At the RPBE//r2SCAN+rVV10 level, the reaction O-H* + ZrCp(NMe2)3 → O-Zr(C5H5)(NMe2)2* + HNMe2 (first ligand exchange) on hydroxylated wurtzite ZnO(0001), with 5.6 bridging OH per nm² (1.08 nm² cell) (remark: not checked against measurements; the polar slab has an unscreened field) shows an adsorption energy before reaction (negative if bound) of 0.45 eV and an overall reaction energy at the best site found, separated reactants to separated products of -1.02 eV.
At the ωB97M-V//r2SCAN+rVV10 level, the reaction GaH(g) + H* → GaH2* (insertion in a surface bond) at a surface Ga atom on GaN (0001) face covered with adsorbed hydrogen (three-quarters of the surface atoms H-terminated, A = 1.05 nm² per cell) (remark: not checked against measurements) shows an adsorption energy before reaction (negative if bound) of -2.32 eV and an energy of the product relative to the separated reactants of -2.16 eV.
According to ωB97M-V//r2SCAN+rVV10, the etch step *NH + HF(g) → F (on 1 Al) + *NH-H (HF splitting its H-F bond; once the site has reacted with 1 HF) on AlN (10-10) surface, no adsorbates (0.93 nm² supercell) (remark: not checked against measurements) has an adsorption energy before reaction (negative if bound) of -1.40 eV and an E(product) − E(separated reactants) of -2.55 eV.
At the HSE06-D3(BJ)//r2SCAN+rVV10 level, the reaction GeCl2(g) → GeCl2* (addition to dangling bonds; the Ge atom bridges the two sites) at the two atoms of one dimer (bare Ge and bare Ge) on otherwise Cl-saturated Si(001)(2×1) (2.36 nm² supercell) (remark: not checked against measurements; one of the step's bonds has already formed) shows an adsorption energy before reaction (negative if bound) of -1.01 eV.
At the HSE06-D3(BJ)//r2SCAN+rVV10 with a ωB97M-V cluster correction level, the reaction Si4H10(g) → Si2H5* + Si2H5* (dissociative adsorption) at two bonded surface atoms (bare Ge and bare Ge) on otherwise H-covered Ge(110) (1.36 nm² cell) (remark: not checked against measurements) shows an adsorption energy before reaction (negative if bound) of -0.80 eV and an energy of the product relative to the separated reactants of -2.35 eV.
According to rev-vdW-DF2//r2SCAN+rVV10, the reaction O-Hf(MeCp)2(OMe)* + H2O → O-Hf(MeCp)2(OH)* + MeOH (co-reactant's ligand exchange; following O-H* + Hf(MeCp)2Me(OMe) → O-Hf(MeCp)2(OMe)* + CH4; the grafted Hf is bonded to one O of the surface) on hydroxylated HfO2 (monoclinic) (-111), 2.3 terminal + 2.3 bridging OH/nm^2 (1.31 nm² supercell) (remark: not checked against measurements) has an adsorption energy before reaction (negative if bound) of -1.10 eV, a reaction energy ΔE, separated reactants → separated products of -0.01 eV, an overall reaction energy at the best site found, separated reactants to separated products of -0.20 eV, an energy of the adsorbed products relative to the separated reactants, before desorption of -0.48 eV and an E_des of the gaseous product of 0.47 eV.
According to ωB97M-V//r2SCAN+rVV10 with a CCSD(T) cluster correction, the reaction Ge2H6(g) + H* → GeH3* + GeH4(g) (exchange with a surface group; the molecule's Ge atom gives one of its own H atoms to the leaving group, and takes the surface's) at a surface Si atom on H-passivated Si0.75Ge0.25(001)-(2×1) strained to the Si lattice constant (−1.0%) (2.36 nm² supercell) (remark: not checked against measurements; one random arrangement of the alloy) has an adsorption energy before reaction (negative if bound) of -0.48 eV, a reaction energy ΔE, separated reactants → separated products of -0.18 eV, an energy of the adsorbed products relative to the separated reactants, before desorption of -0.39 eV and an E_des of the gaseous product of 0.21 eV.
At the HSE06-D3(BJ)//r2SCAN+rVV10 level, the etch step (*Si)2(*SiH)SiF + H2O2(g) → (*Si)(*SiH)SiF(OH) + *Si(OH) (H2O2 breaking the Si-Si back bond) on Si(100)-(2×1), with one H on each dimer atom (1.18 nm² cell) (remark: not checked against measurements) shows an adsorption energy before reaction (negative if bound) of -0.35 eV and an E(product) − E(separated reactants) of -4.38 eV.